DFT results

## the reaction AlH(CH3)2Cl* + TaCl4* → Ta(CH3)Cl4* + AlH(CH3)Cl* on Al-terminated Al3Ta(110)
harmonic transition-state theory on optB88-vdW//rev-vdW-DF2 results
remark: the same calculation in rev-vdW-DF2 missed its lab check on barriers; the program warned about an electronic state; the saddle is only one stage's, and another may be higher; the barrier may be too low, as DFT didn't follow the whole path; DFT didn't follow the whole path
log10(k<sub>f</sub>/s⁻¹) at 200 °C, per site at unit coverages: -12.7
log10(k<sub>f</sub>/s⁻¹) at 300 °C, per site at unit coverages: -8.5
log10(k<sub>f</sub>/s⁻¹) at 400 °C, per site at unit coverages: -5.6

## hydroxylated α-Al2O3(0001), with 15.3 bridging OH per nm², band of the Mo-O stretch of O bonded to two Al and Mo (mixed with the skeletal bend at Al bonded to six O; one mode per cell) at the reacting site after the step O-H* + MoOCl4 → O-MoOCl3* + HCl, 1.4 nm² cell
r2SCAN+rVV10 results
remark: the product may have lower forms
mean bond distance of the stretching bonds: 1.877 angstrom
Cartesian force constant of the bonded pair projected onto the bond axis: 17.5 eV/Å²

## tetragonal (P42/nmc) ZrO2 with Si on 6.25% of the cation sites, clamped to the polar phase's (111) plane at +3% biaxial strain, in its own lowest orientation, one quasi-random Zr30Si2O64 cell
r2SCAN results
remark: the same calculation in r2SCAN+rVV10 missed its lab check; the tetragonal cell is distorted, and is tetragonal only on average
mean static dielectric constant at fixed strain: 29.6
strain-clamped static relative permittivity normal to the film, c axis at about 55° to the normal: 23.3
smallest principal value of ε<sub>r</sub>^S (static): 21.1
intermediate principal clamped static permittivity ε^S: 26.4
ε<sub>max</sub>^S (static, largest principal value): 41.4

## alpha-quartz SiO<sub>2</sub>, oxygen–oxygen defect pair (O<sub>i</sub>–O<sub>i</sub>), charge 0, C1 symmetry, atom: the other of the defect's two O, with 1 O as neighbours
r2SCAN results
largest principal self-force constant with all other atoms frozen: 77.1 eV/Å²
self-force constant along the middle principal axis with the rest of the lattice frozen: 5.76 eV/Å²
self-force constant along the softest principal axis with the rest of the lattice frozen: 2.58 eV/Å²

## PtSi (101) [Pnma, no. 62], outer planes as cut: Si/Si/Si/Si at depths of 0.0/0.7/1.5/2.2 Å, axes: 5.7 × 3.6 × 6.0 Å
optB88-vdW//rev-vdW-DF2 results
remark: not checked against measurements
workfunction: 5.03 eV
experimental value: PtSi (Pnma): work function 5.4 eV (300 K)

## gas-phase reaction AlH2(dmap) → AlH(CH3N(CH2)CH2CH(CH3)O) + H2, dmap: 1-dimethylamino-2-propoxide
r2SCAN+rVV10//PBE0-D3(BJ) results
remark: the same calculation in ωB97M-V missed its lab check
ΔH<sub>rxn</sub> at 298 K: 115.3 kJ mol⁻¹

## LaIrIn2 [Cmcm], r2SCAN structure, axes a < c < b
r2SCAN results
ballistic-limit conductance per cross-sectional area, current crossing the (111) plane: 0.397 ×10¹⁵ S/m²

## β-Ga2O3 [C2/m], Te on O's site, on the O site with 3 Ga neighbours at a mean 1.91 Å, net spin 1 μB at charge +3 and 0 μB at charge +2
r2SCAN results
remark: one charge is never the lowest (negative U); this method missed its lab check
ε(2+/3+) − E<sub>v</sub>: 0.79 eV
E<sub>c</sub> − ε(2+/3+): 2.24 eV

## gas-phase dissociative ionization e⁻ + SeMe2 → SeMe + CH3⁺ + 2 e⁻
ωB97M-V//ωB97X-D3(BJ) results
remark: not checked against measurements
0 K thermochemical limit for the reaction: 12.33 eV

## MnP-type NiSi [Pnma], Mo on Ni's site next to a vacancy of Ni, in the lowest form on its migration path
RPBE results
remark: a rival form or path lies close; not checked against measurements
lowest principal elastic dipole moment (positive sign: defect expands the lattice): -3.5 eV
intermediate eigenvalue of the elastic dipole tensor (positive for lattice expansion): 0.5 eV
maximum eigenvalue of the elastic dipole tensor P<sub>ij</sub> (positive = expansive): 7.3 eV

## Te-doped 3C-SiC (F-43m) with 3.12% of the Si sites substituted (1.5×10²¹ cm⁻³), periodic array of neutral dopants, at the undoped r2SCAN lattice, site symmetry -43m, no spin-orbit coupling
LAK on r2SCAN geometries results
remark: not checked against measurements; another form is close in energy, and other methods may prefer it
mean energy of the Te s level in the conduction band (above the valence band edge): 3.77 eV
bottom of the Te s level in the conduction band (above the valence band edge): 3.64 eV
top of the Te s level in the conduction band (above the valence band edge): 3.88 eV
filling of the Te s level in the conduction band: 0.0 %
share on Te of the Te s level in the conduction band: 28 %

## SiH<sub>4</sub> surface species on an WSi<sub>2</sub>(112) slab (tetragonal, Si-terminated)
rev-vdW-DF2 results
remark: this method missed its lab check
E<sub>ads</sub> (negative if bound): -0.23 eV

## LaSi<sub>2</sub> [I4<sub>1</sub>/amd, no. 141], lanthanum self-interstitial (La<sub>i</sub>), in an open site, not as a dumbbell, lowest such form found
PBEsol + dilute-defect thermodynamics with r2SCAN vibrations results
remark: not checked against measurements
log10 of the equilibrium defect concentration per lattice site at 400 °C in the stoichiometric crystal: -50.9
base-10 logarithm of the equilibrium number of defects per lattice site at 400 °C in off-stoichiometric material with 0.2 at.% excess lanthanum: -40.5
base-10 logarithm of the equilibrium number of defects per lattice site at 400 °C in off-stoichiometric material with 0.2 at.% excess silicon: -54.5

## fcc Cu(111) roughened by a half-monolayer strip of its own atoms between two straight steps, steps about 13.1 Å apart, 66 Å² surface cell
PBEsol + Boltzmann transport results
remark: the same calculation in r2SCAN missed its lab check
1 − p, with p the Fuchs specularity parameter (0 for specular reflection): 0.348
⟨Δρ·d⟩ per surface, average over current directions, thick film: 4.03 μΩ cm nm
size-effect resistivity increase × thickness for one surface (thick film, J ∥ [10-1], J ∥ steps): 2.57 μΩ cm nm
single-surface contribution to Δρ·d in a thick film with [1-21] current transverse to the steps: 5.47 μΩ cm nm

## P on the W site at the coincidence interface between tetragonal WSi<sub>2</sub>(110) and Ti-terminated TiN(111), one solute atom per 0.71 nm², matched at 4:9 surface cells, rotated by 0.2°, TiN strained by 1.2% and 0.4%
PBEsol results
remark: the same calculation in r2SCAN missed its lab check; an idealized interface, with no sites tried inside the TiN; the conductor would break within itself first
Rice-Wang change in work of separation per solute atom, solute on the TiN fracture surface (negative if embrittling): -2.41 eV

## H_i defect in amorphous In-Ga-Zn oxide, cation ratio In:Ga:Zn = 1:3:6, charge -1, as a hydroxyl whose O is bonded to Ga at 1.96 Å, Zn at 2.11 Å, with the next O 1.69 Å from H
r2SCAN results
remark: a learned potential made the glass; this method's wavenumbers just missed their lab check
harmonic O-H stretching frequency: 3364 1/cm
O–H bond length: 0.981 angstrom
Bader charge on H: 0.61 e

## gaseous [Mg(OH)2]2
PBE0-D3(BJ) results
shortest Mg–O bond distance between the central atom and a ligand: 1.793 angstrom
maximum centre–ligand Mg–O bond distance: 1.934 angstrom
intrinsic atomic orbital charge on the central Mg: 1.70 e
Bader charge of the central Mg atom: 1.76 e
internuclear distance between the central atoms: 2.893 angstrom

## NH<sub>2</sub>* on Ru/Si-terminated RuSi(110) (CsCl-type), 0.97 nm² cell
rev-vdW-DF2 results
remark: not checked against measurements; the surface itself rearranges
average formation energy per adsorbate at a coverage of 16.5 nm⁻², relative to gas-phase NH<sub>3</sub> and H<sub>2</sub>: 0.52 eV

## aq. reaction producing CH<sub>3</sub>(NH<sub>2</sub>) + SiF(OH)<sub>3</sub> from Si(OH)<sub>3</sub>(NHCH<sub>3</sub>) + HF, undissociated molecules at 1 mol/L in pure water, no explicit solvent
r2SCAN-D4/SMD//B3LYP-D4 results
remark: checked against only a few measurements; the continuum hydrates HF too weakly
reaction Gibbs energy Δ<sub>r</sub>G at 25 °C: -90.6 kJ mol⁻¹

## CH<sub>3</sub>CH(CH<sub>3</sub>)NCCHN(ads) → CH<sub>3</sub>C(CH<sub>3</sub>)NCCHN(ads) + H(ads) on CoAl(110) with mixed Al/Co termination
RPBE//rev-vdW-DF2 results
reaction barrier measured from the adsorbed reactant: 1.00 eV

## Si:Ga (Fd-3m, [Ga] = 2.3×10²⁰ cm⁻³, 0.463% of Si sites), periodic array of neutral dopants, at the undoped r2SCAN lattice, no spin-orbit coupling
LAK on r2SCAN geometries results
remark: not checked against measurements
Fermi level depth below the valence band maximum (undoped host, rigid-band approximation, same hole concentration): 0.117 eV
DOS(E<sub>F</sub>) of the pristine host under equivalent rigid-band hole doping: 3e+21 per eV per cm³

## LuNi2Ge2 [I4/mmm]
r2SCAN + spin-orbit coupling results
remark: not checked against measurements
ρ₀λ product along a (constant mean free path approximation): 12.3 ×10⁻¹⁶ Ω m²
resistivity–mean free path product for transport along c, constant-λ approximation: 8.68 ×10⁻¹⁶ Ω m²
orientation-averaged ρ₀λ figure of merit in the constant-mean-free-path approximation: 10.8 ×10⁻¹⁶ Ω m²

## amorphous Ga-Zn oxide (Ga:Zn = 5:1), O atom (bonded to 2 Ga and 1 Zn; to 3 Ga and 1 Zn without the defect; 2.33 Å from the defect) at an O vacancy holding one H (charge -1; as H on metal; the missing O was bonded to 2 Ga and 2 Zn; nearest metals Ga at 1.4 Å, Ga at 1.7 Å, Ga at 2.1 Å, Ga at 3.0 Å and Ga at 3.6 Å)
LAK on r2SCAN geometries results
remark: such values missed their lab check; a learned potential made the glass; metals trap two of the electrons, and in HSE06 such forms are almost never as stable as charge +1
nuclear quadrupole coupling constant C_Q of ¹⁷O: 4.92 MHz

## one Cl2 molecule on free-standing graphene with a six-atom hole (one ring) whose 6 rim atoms are replaced by O, dissociated
r2SCAN+rVV10 results
remark: some fragments have no bond to the sheet; one such state, which may not be the lowest
Bader charge of the molecule's atoms together: -1.05 e
d<sub>min</sub>(Cl_mol–C_sheet): 2.66 angstrom
maximum displacement magnitude u<sub>max</sub> among sheet atoms: 0.06 angstrom
net magnetic moment: 0.00 μ_B
size of the largest atomic moment that opposes the main one (in its PAW sphere): 0.17 μB
size of the largest atomic moment (in its PAW sphere): 0.17 μB